Simulation summary

crystal, symmetry, system, theory, result
Ba3Sr, Fm-3m, -, PBEsol, electronic density of states near the Fermi level (within about 0.4 eV) 1.428 states/eV per atom
TaMoSSe3, "P3m1, no. 156", "neutral Se-on-S antisite, 24 atoms/cell", PBEsol, electronic density of states near the Fermi level (within about 0.4 eV) 0.359 states/eV per atom
C15 HfFe2, -, "substitutional Cu on the Fe site, 1/16 substitution", PBE, electronic density of states near the Fermi level (within about 0.4 eV) 0.872 states/eV per atom; spin polarization around the Fermi energy -14.50 %; total spin moment ms of the cell 22.68 μ_B; maximum site-projected spin moment 1.858 μ_B
D023 Pd3Tl, -, "neutral H interstitial, 32 atoms/cell", r2SCAN+D3(BJ)-ATM, electronic density of states near the Fermi level (within about 0.4 eV) 0.326 states/eV per atom